{"compound": "MgZrInC", "space_group": "P-6m2", "system": "Mg_In^{0} defect (next to 6 In and 6 Zr), 32-atom cell", "method": "DFT-r2SCAN", "average DOS within approximately ±0.4 eV of the Fermi level [states/eV per atom]": 0.318}
{"compound": "TiP-type HfP", "space_group": "P63/mmc", "system": "Se_P defect (site 2 of 2), 1 in 16", "method": "DFT (LDA)", "average DOS within approximately ±0.4 eV of the Fermi level [states/eV per atom]": 0.312}
{"compound": "PdSe2", "space_group": "Pa-3", "system": "Br substituting for Se, 1 in 16", "method": "DFT (LDA)", "average DOS within approximately ±0.4 eV of the Fermi level [states/eV per atom]": 0.553}
{"compound": "Al8C3Si3", "space_group": "P1", "method": "PW91", "average DOS within approximately ±0.4 eV of the Fermi level [states/eV per atom]": 0.208}
{"compound": "TaNbC2", "space_group": "P3m1", "system": "Pb_Ta defect, 1 in 9", "method": "DFT-r2SCAN", "average DOS within approximately ±0.4 eV of the Fermi level [states/eV per atom]": 0.535}
{"compound": "Ti8Si7Ge", "space_group": "C2/m", "method": "r2SCAN+rVV10", "average DOS within approximately ±0.4 eV of the Fermi level [states/eV per atom]": 0.537}
{"compound": "C49 TiSi2", "space_group": "Cmcm", "system": "Ge substituting for Si (12-fold site), 25% Ge", "method": "DFT-PBEsol", "average DOS within approximately ±0.4 eV of the Fermi level [states/eV per atom]": 0.295}
{"compound": "CrTaSe4", "space_group": "Pmn21", "method": "DFT-PBE", "average DOS within approximately ±0.4 eV of the Fermi level [states/eV per atom]": 0.310, "electron spin polarization in an energy window around EF [%]": 14.49, "max. atomic spin moment ms [μB]": 3.109}